Relaxed structures from a DFT study of Ga on As's site near the interface of pseudomorphic In0.5Ga0.5As on InP(001)

They can include metastable forms and reference structures, such as a clean host or a free molecule. Learned potentials proposed many of the starting structures, and made any amorphous part.

A periodic cell (As55Ga25In72P40), relaxed in r2SCAN:
192
Lattice="11.8138 0 0 0 11.8138 0 0 0 35.5036" pbc="T T T"
As 4.365 1.598 0.765
As 10.269 1.598 0.771
As 1.522 4.365 0.768
As 7.43 4.363 0.768
As 4.363 7.503 0.768
As 10.272 7.505 0.768
As 1.523 10.268 0.768
As 7.428 10.279 0.767
In 5.904 0.043 2.212
In 11.806 0.03 2.206
Ga 2.947 2.986 2.238
Ga 8.851 2.989 2.247
In 5.901 5.94 2.206
In 11.807 5.94 2.209
Ga 2.944 8.89 2.244
Ga 8.849 8.898 2.236
As 1.595 1.495 3.68
As 7.492 1.515 3.704
As 4.293 4.487 3.686
As 10.197 4.491 3.692
As 1.588 7.404 3.696
As 7.497 7.411 3.682
As 4.303 10.388 3.681
As 10.191 10.396 3.685
In 11.807 2.992 5.129
In 5.902 8.904 5.144
In 11.785 8.9 5.139
Ga 2.954 0.039 5.15
Ga 8.843 0.045 5.169
In 5.899 3.025 5.164
Ga 2.947 5.945 5.169
Ga 8.847 5.965 5.166
As 4.316 1.515 6.611
As 10.208 1.534 6.607
As 1.577 4.47 6.613
As 7.471 4.538 6.644
As 4.314 7.426 6.623
As 10.199 7.433 6.637
As 1.579 10.377 6.588
As 7.488 10.377 6.628
In 5.902 0.045 8.101
In 11.81 0.045 8.055
Ga 2.954 2.995 8.059
Ga 8.844 3.033 8.051
In 11.801 5.948 8.09
Ga 2.919 8.889 8.052
Ga 8.852 8.924 8.115
In 5.914 6.035 8.175
As 1.563 1.547 9.515
As 7.524 1.548 9.506
As 4.313 4.463 9.54
As 10.188 4.489 9.548
As 1.587 7.418 9.547
As 4.252 10.377 9.51
As 10.245 10.387 9.537
As 7.471 7.564 9.697
Ga 2.884 0.025 10.953
Ga 8.857 0.073 10.985
In 5.925 2.985 10.992
In 11.808 3.018 11.007
Ga 2.942 5.919 10.998
Ga 8.852 5.967 11.04
In 11.791 8.874 11.025
In 5.76 9.083 11.206
As 4.288 1.474 12.4
As 10.277 1.491 12.446
Ga 7.75 10.329 12.447
As 1.611 4.442 12.474
As 7.502 4.451 12.48
As 4.29 7.349 12.489
As 10.258 7.356 12.522
As 1.586 10.348 12.476
Ga 2.956 2.936 13.919
Ga 8.869 2.914 13.874
Ga 2.9 8.799 13.919
In 5.716 11.692 13.878
In 0 5.85 13.993
In 5.919 5.913 13.978
Ga 8.878 8.856 13.985
In 11.801 11.796 13.969
As 7.51 1.33 15.257
As 1.615 1.472 15.402
As 10.202 4.334 15.413
As 4.336 4.358 15.393
As 1.594 7.348 15.438
As 7.549 7.358 15.442
As 4.264 10.206 15.437
As 10.291 10.248 15.463
In 5.926 2.832 16.828
Ga 2.976 5.849 16.845
Ga 8.882 11.741 16.816
In 0.009 2.906 16.911
Ga 8.86 5.832 16.858
In 5.935 8.796 16.92
Ga 2.947 11.779 16.851
In 0.039 8.802 16.968
As 4.381 1.328 18.319
As 10.268 1.329 18.316
As 7.446 4.417 18.298
As 1.549 4.486 18.33
As 4.377 7.232 18.336
As 10.271 7.223 18.343
As 7.458 10.398 18.328
As 1.572 10.393 18.363
In 2.965 2.912 19.883
In 8.872 2.898 19.894
In 5.919 5.827 19.914
In 0.01 5.863 19.947
In 2.983 8.813 19.91
In 8.864 8.813 19.888
In 5.92 11.771 19.94
In 11.81 11.771 19.935
P 1.474 1.461 21.381
P 7.383 1.458 21.398
P 4.442 4.362 21.392
P 10.349 4.363 21.392
P 7.377 7.347 21.373
P 1.478 7.368 21.396
P 4.455 10.279 21.402
P 10.343 10.273 21.391
In 8.867 5.87 22.848
In 2.959 11.781 22.849
In 0.01 2.917 22.892
In 5.915 2.917 22.896
In 2.963 5.871 22.853
In 0.007 8.828 22.893
In 5.923 8.812 22.889
In 8.867 11.775 22.857
P 4.425 1.44 24.347
P 10.335 1.44 24.347
P 1.486 4.409 24.346
P 7.392 4.411 24.347
P 4.428 7.346 24.347
P 10.333 7.347 24.344
P 1.485 10.319 24.346
P 7.393 10.309 24.347
In 2.959 2.931 25.827
In 8.867 2.931 25.825
In 0.005 5.884 25.824
In 5.913 5.884 25.828
In 2.959 8.838 25.824
In 8.868 8.836 25.828
In 0.006 11.791 25.827
In 5.911 11.787 25.823
P 1.475 1.462 27.301
P 7.381 1.46 27.297
P 4.431 4.415 27.301
P 10.338 4.416 27.299
P 1.475 7.369 27.298
P 7.382 7.368 27.301
P 4.431 10.321 27.3
P 10.339 10.322 27.301
In 0.003 2.945 28.779
In 5.91 2.943 28.778
In 2.956 5.898 28.779
In 8.864 5.897 28.78
In 0.003 8.851 28.779
In 5.91 8.851 28.779
In 2.956 11.804 28.78
In 8.863 11.805 28.779
P 4.421 1.483 30.254
P 10.328 1.483 30.253
P 1.479 4.421 30.254
P 7.386 4.421 30.253
P 4.421 7.39 30.253
P 10.328 7.39 30.254
P 1.48 10.328 30.253
P 7.386 10.328 30.254
In 0 0.005 31.711
In 5.907 0.004 31.712
In 0 5.911 31.712
In 5.907 5.912 31.713
In 2.953 2.958 31.753
In 8.861 2.959 31.752
In 2.953 8.865 31.753
In 8.86 8.865 31.754
P 1.464 1.465 33.211
P 7.372 1.466 33.208
P 4.431 4.466 33.209
P 10.337 4.466 33.21
P 1.465 7.372 33.209
P 7.371 7.374 33.212
P 4.429 10.373 33.209
P 10.338 10.373 33.209
In 2.95 0.017 34.718
In 8.859 0.021 34.715
In 5.905 2.972 34.663
In 11.81 2.971 34.666
In 2.951 5.925 34.716
In 8.858 5.926 34.718
In 5.902 8.881 34.667
In 11.811 8.877 34.663

A periodic cell (As55Ga25In72P40, charge +1, net moment 1 μB), relaxed in r2SCAN:
192
Lattice="11.8138 0 0 0 11.8138 0 0 0 35.5036" pbc="T T T"
As 4.373 1.593 0.763
As 10.278 1.593 0.769
As 1.531 4.359 0.768
As 7.439 4.357 0.765
As 4.371 7.497 0.766
As 10.28 7.5 0.765
As 1.532 10.262 0.766
As 7.439 10.272 0.767
In 0.003 0.024 2.197
In 5.913 0.037 2.201
Ga 2.957 2.979 2.233
Ga 8.861 2.983 2.239
In 0.003 5.935 2.2
In 5.91 5.933 2.197
Ga 2.955 8.885 2.237
Ga 8.862 8.89 2.231
As 1.607 1.485 3.68
As 7.505 1.504 3.697
As 4.305 4.479 3.684
As 10.209 4.486 3.688
As 1.601 7.395 3.692
As 7.508 7.402 3.678
As 4.313 10.383 3.677
As 10.21 10.388 3.685
Ga 2.968 0.03 5.146
In 0.005 2.986 5.117
In 5.91 3.009 5.148
In 5.912 8.896 5.129
In 11.808 8.894 5.133
Ga 8.86 0.038 5.158
Ga 2.956 5.935 5.16
Ga 8.859 5.958 5.155
As 4.328 1.507 6.61
As 10.225 1.525 6.601
As 1.589 4.458 6.61
As 7.489 4.516 6.631
As 4.324 7.421 6.615
As 10.215 7.428 6.628
As 1.603 10.367 6.599
As 7.499 10.369 6.615
In 0.013 0.041 8.047
Ga 8.862 3.018 8.041
In 5.924 0.038 8.088
Ga 2.963 2.982 8.054
In -0.001 5.941 8.074
In 5.91 5.997 8.137
Ga 2.946 8.878 8.061
Ga 8.869 8.924 8.091
As 1.587 1.525 9.52
As 7.534 1.542 9.505
As 4.318 4.452 9.539
As 10.209 4.474 9.537
As 1.595 7.41 9.546
As 4.295 10.373 9.531
As 10.251 10.388 9.529
As 7.497 7.517 9.643
Ga 2.91 0.014 10.969
Ga 8.879 0.081 10.988
In 0.008 3.003 10.993
In 5.932 2.978 10.987
Ga 2.94 5.905 10.99
Ga 8.855 5.938 11.015
In 11.803 8.883 11.007
In 5.788 8.95 11.151
As 4.307 1.472 12.413
As 10.28 1.504 12.45
Ga 7.716 10.341 12.419
As 1.6 4.442 12.47
As 7.5 4.452 12.475
As 4.277 7.332 12.501
As 10.235 7.374 12.488
As 1.587 10.351 12.474
Ga 2.946 2.938 13.933
Ga 8.872 2.933 13.875
Ga 2.904 8.818 13.916
In 5.905 5.888 13.979
In 11.806 5.867 13.993
Ga 8.844 8.783 14.01
In 5.744 11.757 13.964
In 11.8 11.802 13.959
As 7.519 1.388 15.301
As 1.601 1.475 15.404
As 4.314 4.364 15.406
As 10.2 4.353 15.411
As 1.585 7.37 15.425
As 4.265 10.222 15.437
As 10.234 10.27 15.419
As 7.509 7.34 15.463
Ga 8.866 11.759 16.838
In 0.002 2.917 16.918
In 5.903 2.862 16.865
Ga 8.859 5.829 16.879
Ga 2.956 5.865 16.855
In 0.004 8.809 16.945
In 5.914 8.811 16.943
Ga 2.933 11.79 16.861
As 4.365 1.334 18.329
As 10.263 1.341 18.32
As 7.436 4.434 18.317
As 1.537 4.496 18.333
As 4.358 7.241 18.342
As 10.258 7.238 18.342
As 1.538 10.4 18.344
As 7.447 10.408 18.335
In 2.952 2.922 19.898
In 8.861 2.903 19.909
In 5.904 5.844 19.934
In 2.955 8.823 19.91
In 8.853 8.825 19.904
In 11.801 11.782 19.948
In 0 5.874 19.957
In 5.907 11.779 19.955
P 1.464 1.469 21.386
P 7.372 1.464 21.403
P 4.431 4.371 21.396
P 10.338 4.373 21.392
P 1.465 7.377 21.399
P 7.367 7.36 21.38
P 4.434 10.284 21.397
P 10.336 10.282 21.395
In 0 2.926 22.9
In 5.905 2.925 22.906
In 2.953 5.879 22.863
In 8.857 5.878 22.859
In 5.906 8.823 22.895
In 11.81 8.836 22.904
In 2.949 11.788 22.86
In 8.859 11.782 22.868
P 4.418 1.445 24.349
P 10.328 1.447 24.349
P 1.478 4.415 24.349
P 7.385 4.416 24.35
P 4.42 7.352 24.349
P 10.325 7.352 24.347
P 1.477 10.324 24.349
P 7.383 10.315 24.347
In 2.952 2.936 25.833
In 8.86 2.936 25.831
In 5.907 5.89 25.833
In 11.812 5.89 25.831
In 2.953 8.844 25.831
In 8.859 8.841 25.833
In 0 11.798 25.833
In 5.905 11.793 25.829
P 1.472 1.465 27.303
P 7.377 1.463 27.299
P 4.428 4.418 27.302
P 10.335 4.418 27.301
P 1.471 7.372 27.3
P 7.378 7.371 27.303
P 4.427 10.324 27.302
P 10.334 10.325 27.301
In 0 2.948 28.781
In 5.907 2.946 28.78
In 2.953 5.901 28.782
In 8.861 5.9 28.783
In 0 8.854 28.781
In 5.907 8.854 28.782
In 2.954 11.807 28.782
In 8.86 11.807 28.781
P 4.422 1.483 30.254
P 10.328 1.484 30.253
P 1.48 4.421 30.254
P 7.386 4.421 30.254
P 4.421 7.391 30.254
P 10.328 7.391 30.255
P 1.48 10.328 30.254
P 7.386 10.328 30.254
In 0.002 0.005 31.71
In 5.908 0.004 31.711
In 0.001 5.911 31.711
In 5.908 5.913 31.712
In 2.954 2.958 31.752
In 8.862 2.958 31.751
In 2.955 8.865 31.752
In 8.861 8.865 31.753
P 1.468 1.463 33.21
P 7.376 1.463 33.208
P 4.435 4.464 33.208
P 10.342 4.463 33.209
P 1.469 7.369 33.208
P 7.375 7.371 33.212
P 4.434 10.37 33.209
P 10.342 10.371 33.208
In 2.955 0.015 34.713
In 8.864 0.018 34.711
In 0.002 2.969 34.661
In 5.91 2.969 34.657
In 2.956 5.922 34.712
In 8.863 5.923 34.713
In 0.003 8.875 34.658
In 5.909 8.878 34.663

A periodic cell (As55Ga25In72P40, charge +2), relaxed in r2SCAN:
192
Lattice="11.8138 0 0 0 11.8138 0 0 0 35.5036" pbc="T T T"
As 4.382 1.59 0.763
As 10.287 1.59 0.771
As 1.541 4.355 0.771
As 7.448 4.353 0.766
As 4.38 7.494 0.768
As 10.29 7.496 0.767
As 1.541 10.258 0.767
As 7.451 10.268 0.772
In 0.013 0.02 2.194
In 5.922 0.035 2.197
Ga 2.968 2.975 2.232
Ga 8.871 2.98 2.237
In 0.013 5.933 2.199
In 5.92 5.929 2.193
Ga 2.965 8.882 2.235
Ga 8.873 8.883 2.233
As 1.618 1.479 3.682
As 7.517 1.501 3.698
As 4.316 4.477 3.685
As 10.218 4.484 3.689
As 1.613 7.391 3.695
As 7.518 7.395 3.679
As 4.324 10.381 3.675
As 10.225 10.384 3.688
Ga 2.982 0.024 5.146
In 0.017 2.982 5.112
In 5.921 3.007 5.146
In 0.012 8.89 5.136
In 5.923 8.892 5.123
Ga 8.872 0.033 5.154
Ga 2.968 5.929 5.161
Ga 8.87 5.954 5.158
As 4.339 1.506 6.61
As 10.236 1.522 6.598
As 1.6 4.453 6.611
As 7.5 4.511 6.636
As 4.337 7.422 6.616
As 10.225 7.43 6.629
As 1.624 10.363 6.608
As 7.508 10.366 6.61
In 0.027 0.04 8.04
Ga 8.874 3.008 8.042
In 5.94 0.037 8.082
Ga 2.973 2.976 8.055
In 0.01 5.938 8.069
In 5.916 5.991 8.133
Ga 2.967 8.871 8.073
Ga 8.882 8.928 8.088
As 1.599 1.52 9.519
As 7.539 1.537 9.511
As 4.325 4.452 9.538
As 10.22 4.47 9.529
As 1.603 7.407 9.546
As 4.321 10.382 9.547
As 10.261 10.393 9.523
As 7.51 7.516 9.641
Ga 2.92 0.017 10.978
Ga 8.903 0.081 10.993
In 0.019 3.002 10.984
In 5.934 2.974 10.989
Ga 2.943 5.898 10.99
Ga 8.861 5.923 11.008
In 0 8.887 11.001
In 5.796 8.912 11.152
As 4.305 1.482 12.419
As 10.287 1.516 12.448
Ga 7.719 10.367 12.435
As 1.596 4.445 12.468
As 7.498 4.451 12.473
As 4.272 7.329 12.509
As 10.236 7.375 12.471
As 1.589 10.354 12.472
Ga 2.938 2.939 13.94
Ga 8.867 2.931 13.876
Ga 2.902 8.825 13.921
In 5.898 5.876 13.982
In 11.804 5.865 13.995
Ga 8.842 8.733 14.008
In 5.747 11.745 13.953
In 11.8 11.805 13.953
As 7.506 1.393 15.299
As 1.589 1.478 15.404
As 4.299 4.368 15.41
As 10.192 4.358 15.406
As 1.574 7.377 15.418
As 4.258 10.232 15.436
As 10.203 10.275 15.385
As 7.491 7.335 15.465
Ga 8.85 11.76 16.836
In 5.89 2.863 16.868
In 11.807 2.92 16.922
Ga 8.854 5.823 16.888
Ga 2.944 5.869 16.861
In 5.902 8.818 16.946
In 11.798 8.809 16.934
Ga 2.922 11.793 16.864
As 4.352 1.338 18.328
As 10.251 1.344 18.313
As 7.422 4.436 18.316
As 1.523 4.502 18.332
As 4.346 7.248 18.34
As 10.245 7.246 18.335
As 1.513 10.406 18.332
As 7.435 10.412 18.334
In 2.941 2.926 19.904
In 8.85 2.903 19.912
In 5.891 5.849 19.939
In 2.936 8.827 19.909
In 8.841 8.83 19.911
In 11.805 5.879 19.963
In 5.896 11.784 19.96
In 11.789 11.787 19.953
P 1.452 1.473 21.385
P 7.361 1.467 21.403
P 4.42 4.375 21.395
P 10.326 4.378 21.387
P 1.454 7.383 21.399
P 7.356 7.363 21.379
P 4.419 10.288 21.39
P 10.325 10.287 21.394
In 5.896 2.929 22.91
In 11.804 2.932 22.904
In 2.943 5.883 22.868
In 8.847 5.882 22.863
In 5.893 8.828 22.896
In 11.8 8.841 22.91
In 2.939 11.792 22.863
In 8.849 11.787 22.873
P 4.409 1.448 24.348
P 10.32 1.45 24.348
P 1.469 4.418 24.348
P 7.377 4.419 24.349
P 4.412 7.356 24.349
P 10.316 7.355 24.346
P 1.47 10.328 24.349
P 7.373 10.317 24.344
In 2.946 2.939 25.835
In 8.854 2.94 25.835
In 5.9 5.893 25.836
In 11.805 5.894 25.834
In 2.946 8.848 25.834
In 8.851 8.844 25.834
In 5.898 11.796 25.832
In 11.807 11.802 25.836
P 1.467 1.467 27.303
P 7.373 1.464 27.299
P 4.423 4.42 27.301
P 10.33 4.42 27.302
P 1.467 7.373 27.301
P 7.374 7.373 27.303
P 4.423 10.326 27.302
P 10.329 10.326 27.299
In 5.904 2.949 28.782
In 11.811 2.95 28.783
In 2.95 5.903 28.783
In 8.858 5.902 28.784
In 5.904 8.856 28.783
In 11.81 8.857 28.782
In 2.951 11.809 28.784
In 8.857 11.809 28.782
P 4.422 1.483 30.255
P 10.328 1.483 30.253
P 1.48 4.421 30.255
P 7.386 4.421 30.255
P 4.422 7.39 30.254
P 10.328 7.391 30.255
P 1.48 10.328 30.255
P 7.386 10.328 30.255
In 0.003 0.006 31.71
In 5.91 0.005 31.71
In 0.002 5.912 31.71
In 5.91 5.914 31.711
In 2.956 2.958 31.751
In 8.863 2.959 31.751
In 2.956 8.865 31.751
In 8.863 8.866 31.752
P 1.472 1.462 33.212
P 7.381 1.461 33.209
P 4.439 4.462 33.209
P 10.346 4.461 33.21
P 1.473 7.367 33.209
P 7.38 7.37 33.213
P 4.439 10.368 33.21
P 10.347 10.369 33.209
In 2.961 0.013 34.71
In 8.87 0.016 34.709
In 0.008 2.968 34.66
In 5.916 2.968 34.654
In 2.962 5.921 34.709
In 8.869 5.921 34.71
In 0.008 8.874 34.656
In 5.915 8.878 34.662

A periodic cell (As55Ga25In72P40, charge +3, net moment 1 μB), relaxed in r2SCAN:
192
Lattice="11.8138 0 0 0 11.8138 0 0 0 35.5036" pbc="T T T"
As 4.382 1.59 0.762
As 10.287 1.59 0.769
As 1.543 4.353 0.769
As 7.45 4.352 0.763
As 4.379 7.495 0.766
As 10.29 7.495 0.765
As 1.543 10.257 0.765
As 7.453 10.267 0.769
In 0.016 0.019 2.197
In 5.925 0.032 2.2
Ga 2.971 2.973 2.239
Ga 8.874 2.979 2.243
In 0.016 5.93 2.202
In 5.923 5.927 2.195
Ga 2.967 8.88 2.241
Ga 8.878 8.882 2.239
As 1.617 1.481 3.681
As 7.516 1.502 3.695
As 4.315 4.48 3.684
As 10.217 4.487 3.688
As 1.611 7.393 3.694
As 7.517 7.397 3.677
As 4.322 10.384 3.675
As 10.225 10.387 3.688
In 0.018 2.983 5.117
In 5.923 3.007 5.148
In 0.015 8.892 5.142
In 5.924 8.894 5.126
Ga 2.982 0.026 5.152
Ga 8.872 0.033 5.159
Ga 2.968 5.93 5.165
Ga 8.871 5.955 5.163
As 4.338 1.509 6.609
As 10.232 1.526 6.597
As 1.598 4.457 6.611
As 7.499 4.514 6.633
As 4.334 7.426 6.614
As 10.223 7.435 6.628
As 1.624 10.368 6.613
As 7.506 10.369 6.609
In 0.026 0.045 8.046
Ga 8.874 3.013 8.043
In 5.939 0.039 8.085
Ga 2.972 2.978 8.056
In 0.01 5.942 8.071
In 5.912 5.989 8.131
Ga 2.969 8.873 8.078
Ga 8.88 8.931 8.088
As 1.602 1.521 9.52
As 7.534 1.547 9.507
As 4.32 4.455 9.537
As 10.22 4.472 9.528
As 1.6 7.414 9.548
As 10.251 10.401 9.527
As 7.514 7.508 9.63
As 4.329 10.381 9.553
Ga 2.922 0.014 10.981
Ga 8.899 0.105 10.989
In 0.021 3.005 10.982
In 5.931 2.981 10.989
Ga 2.938 5.901 10.988
Ga 8.859 5.92 11.007
In 11.81 8.896 11
In 5.8 8.885 11.143
As 4.306 1.484 12.419
As 10.287 1.524 12.449
Ga 7.722 10.371 12.426
As 1.594 4.449 12.468
As 7.496 4.454 12.474
As 4.269 7.327 12.511
As 10.23 7.38 12.467
As 1.587 10.356 12.472
Ga 2.934 2.942 13.941
Ga 8.869 2.94 13.876
Ga 2.901 8.827 13.917
In 5.892 5.871 13.984
In 11.801 5.869 13.996
Ga 8.838 8.71 14.023
In 5.739 11.78 13.987
In 11.798 11.807 13.95
As 7.515 1.406 15.309
As 1.588 1.477 15.404
As 4.294 4.367 15.412
As 10.194 4.361 15.408
As 1.573 7.381 15.416
As 4.26 10.229 15.434
As 10.191 10.278 15.375
As 7.482 7.325 15.475
Ga 8.849 11.76 16.842
In 5.885 2.869 16.875
In 11.807 2.92 16.922
Ga 8.856 5.819 16.893
Ga 2.94 5.871 16.862
In 11.793 8.807 16.93
Ga 2.921 11.792 16.863
In 5.9 8.819 16.952
As 4.35 1.336 18.328
As 10.252 1.344 18.314
As 7.421 4.436 18.32
As 1.522 4.502 18.332
As 4.343 7.247 18.34
As 10.244 7.248 18.335
As 1.509 10.405 18.326
As 7.434 10.412 18.336
In 2.94 2.924 19.904
In 8.85 2.901 19.914
In 5.891 5.85 19.94
In 2.933 8.825 19.907
In 8.841 8.83 19.913
In 11.805 5.879 19.963
In 5.895 11.784 19.961
In 11.79 11.786 19.952
P 1.452 1.472 21.384
P 7.36 1.466 21.403
P 4.419 4.375 21.394
P 10.326 4.378 21.386
P 1.452 7.383 21.398
P 7.355 7.364 21.379
P 4.416 10.287 21.388
P 10.326 10.286 21.393
In 5.896 2.928 22.909
In 11.804 2.931 22.901
In 2.943 5.882 22.866
In 8.847 5.881 22.861
In 5.892 8.827 22.894
In 11.799 8.84 22.909
In 2.939 11.791 22.862
In 8.849 11.785 22.871
P 4.409 1.447 24.346
P 10.32 1.449 24.346
P 1.469 4.417 24.346
P 7.377 4.418 24.348
P 4.412 7.355 24.347
P 10.316 7.354 24.345
P 1.47 10.327 24.348
P 7.372 10.316 24.343
In 2.946 2.938 25.832
In 8.854 2.938 25.832
In 5.901 5.892 25.833
In 11.806 5.892 25.831
In 2.946 8.846 25.832
In 8.851 8.842 25.831
In 5.899 11.795 25.829
In 11.807 11.801 25.834
P 1.468 1.465 27.301
P 7.374 1.463 27.297
P 4.424 4.418 27.299
P 10.331 4.418 27.3
P 1.468 7.371 27.299
P 7.375 7.371 27.301
P 4.424 10.324 27.3
P 10.33 10.324 27.297
In -0.001 2.948 28.781
In 5.906 2.946 28.779
In 2.952 5.901 28.781
In 8.86 5.9 28.782
In 5.906 8.854 28.781
In 11.812 8.854 28.779
In 2.953 11.807 28.782
In 8.859 11.807 28.78
P 4.423 1.481 30.253
P 10.33 1.481 30.252
P 1.482 4.419 30.253
P 7.388 4.418 30.253
P 4.423 7.388 30.253
P 10.33 7.389 30.253
P 1.481 10.325 30.252
P 7.388 10.325 30.252
In 0.005 0.003 31.709
In 5.912 0.002 31.709
In 0.005 5.909 31.709
In 5.912 5.91 31.711
In 2.958 2.955 31.751
In 8.866 2.956 31.75
In 2.959 8.862 31.751
In 8.865 8.864 31.751
P 1.474 1.46 33.21
P 7.383 1.459 33.207
P 4.441 4.46 33.208
P 10.349 4.459 33.208
P 1.475 7.365 33.208
P 7.381 7.368 33.211
P 4.441 10.366 33.209
P 10.349 10.367 33.208
In 2.964 0.01 34.711
In 8.873 0.014 34.71
In 0.011 2.966 34.662
In 5.919 2.964 34.656
In 2.964 5.918 34.711
In 8.872 5.919 34.711
In 0.011 8.871 34.657
In 5.918 8.874 34.663

A periodic cell (As55Ga25In72P40, charge +4), relaxed in r2SCAN:
192
Lattice="11.8138 0 0 0 11.8138 0 0 0 35.5036" pbc="T T T"
As 4.383 1.583 0.764
As 10.29 1.584 0.77
As 1.547 4.347 0.77
As 7.453 4.346 0.763
As 4.381 7.49 0.768
As 10.293 7.488 0.766
As 1.546 10.251 0.766
As 7.457 10.261 0.771
In 0.019 0.01 2.199
In 5.928 0.021 2.202
Ga 2.974 2.965 2.243
Ga 8.877 2.971 2.245
In 0.019 5.92 2.204
In 5.926 5.918 2.196
Ga 2.97 8.872 2.245
Ga 8.884 8.874 2.242
As 1.612 1.479 3.681
As 7.512 1.499 3.693
As 4.312 4.479 3.683
As 10.212 4.485 3.689
As 1.607 7.392 3.694
As 7.513 7.396 3.675
As 4.314 10.384 3.676
As 10.223 10.385 3.688
In 0.016 2.978 5.12
In 5.92 3.002 5.146
In 0.016 8.889 5.146
In 5.922 8.891 5.125
Ga 2.977 0.024 5.155
Ga 8.868 0.029 5.158
Ga 2.964 5.926 5.165
Ga 8.869 5.952 5.164
As 4.328 1.512 6.606
As 10.221 1.526 6.596
As 1.589 4.46 6.61
As 7.491 4.514 6.627
As 4.325 7.429 6.609
As 10.216 7.438 6.625
As 1.613 10.373 6.619
As 7.497 10.372 6.606
Ga 8.868 3.017 8.04
In 0.013 0.048 8.052
In 5.929 0.04 8.08
Ga 2.963 2.978 8.054
In 0.004 5.943 8.071
In 5.9 5.983 8.121
Ga 2.962 8.872 8.077
Ga 8.873 8.933 8.083
As 1.595 1.521 9.521
As 7.513 1.562 9.499
As 4.306 4.461 9.534
As 10.213 4.472 9.525
As 1.588 7.422 9.547
As 10.223 10.408 9.537
As 7.513 7.496 9.613
As 4.327 10.38 9.553
Ga 2.916 0.01 10.981
Ga 8.87 0.133 10.981
In 0.016 3.005 10.981
In 5.92 2.996 10.988
Ga 2.926 5.907 10.984
Ga 8.855 5.918 11.005
In 11.797 8.904 10.998
In 5.802 8.858 11.112
As 4.298 1.491 12.413
As 10.272 1.526 12.448
Ga 7.72 10.357 12.416
As 1.586 4.455 12.466
As 7.489 4.46 12.474
As 4.266 7.33 12.507
As 10.221 7.384 12.464
As 1.578 10.36 12.47
Ga 2.925 2.95 13.938
Ga 8.868 2.955 13.877
Ga 2.898 8.833 13.909
In 5.726 0.029 14.027
In 5.884 5.874 13.985
In 11.797 5.879 13.995
Ga 8.819 8.703 14.024
In 11.79 11.812 13.95
As 7.525 1.428 15.326
As 1.584 1.479 15.4
As 4.286 4.37 15.412
As 10.197 4.368 15.409
As 1.573 7.389 15.413
As 4.266 10.228 15.426
As 10.179 10.28 15.367
As 7.475 7.321 15.481
Ga 8.851 11.76 16.848
In 5.882 2.884 16.884
In 11.808 2.923 16.922
Ga 8.857 5.822 16.895
Ga 2.936 5.876 16.862
In 11.788 8.812 16.923
Ga 2.923 11.793 16.857
In 5.901 8.822 16.955
As 4.349 1.339 18.325
As 10.254 1.347 18.315
As 7.424 4.444 18.326
As 1.521 4.505 18.332
As 4.342 7.251 18.338
As 10.244 7.253 18.334
As 1.508 10.406 18.32
As 7.433 10.415 18.338
In 2.942 2.928 19.903
In 8.853 2.903 19.917
In 5.893 5.858 19.944
In 2.934 8.828 19.907
In 8.843 8.835 19.915
In 11.807 5.883 19.963
In 5.895 11.789 19.962
In 11.796 11.79 19.951
P 1.455 1.476 21.384
P 7.362 1.469 21.403
P 4.422 4.378 21.392
P 10.329 4.381 21.386
P 1.454 7.386 21.398
P 7.358 7.369 21.381
P 4.417 10.291 21.386
P 10.33 10.29 21.392
In 5.899 2.932 22.909
In 11.808 2.933 22.901
In 2.947 5.885 22.866
In 8.851 5.884 22.862
In 5.894 8.832 22.895
In 11.804 8.844 22.91
In 2.942 11.794 22.863
In 8.853 11.787 22.871
P 4.415 1.449 24.346
P 10.325 1.451 24.345
P 1.474 4.418 24.345
P 7.382 4.42 24.348
P 4.416 7.357 24.346
P 10.322 7.356 24.345
P 1.475 10.328 24.348
P 7.376 10.318 24.342
In 2.951 2.939 25.833
In 8.86 2.938 25.833
In 5.905 5.893 25.834
In 11.811 5.892 25.832
In 2.951 8.847 25.833
In 8.856 8.843 25.832
In 5.904 11.796 25.831
In 11.812 11.801 25.834
P 1.475 1.464 27.3
P 7.381 1.462 27.297
P 4.431 4.417 27.299
P 10.338 4.417 27.299
P 1.474 7.37 27.298
P 7.381 7.369 27.301
P 4.431 10.323 27.3
P 10.337 10.323 27.297
In 0.005 2.944 28.782
In 5.912 2.943 28.781
In 2.958 5.898 28.782
In 8.866 5.897 28.784
In 0.004 8.851 28.78
In 5.912 8.851 28.782
In 2.959 11.805 28.783
In 8.865 11.804 28.782
P 4.431 1.477 30.253
P 10.338 1.476 30.252
P 1.489 4.414 30.253
P 7.395 4.414 30.253
P 4.431 7.383 30.253
P 10.338 7.385 30.254
P 1.489 10.321 30.253
P 7.395 10.321 30.252
In 0.012 5.903 31.711
In 5.919 5.903 31.713
In 0.012 11.809 31.712
In 5.919 11.809 31.711
In 2.965 2.949 31.753
In 8.873 2.95 31.752
In 2.966 8.856 31.753
In 8.872 8.858 31.753
P 1.48 1.453 33.21
P 7.389 1.452 33.207
P 4.447 4.453 33.21
P 10.355 4.453 33.21
P 1.482 7.359 33.209
P 7.387 7.363 33.212
P 4.448 10.36 33.211
P 10.355 10.36 33.21
In 2.969 0.002 34.713
In 8.88 0.006 34.712
In 0.017 2.957 34.663
In 5.925 2.954 34.658
In 2.97 5.91 34.713
In 8.878 5.911 34.712
In 0.018 8.862 34.66
In 5.924 8.865 34.666
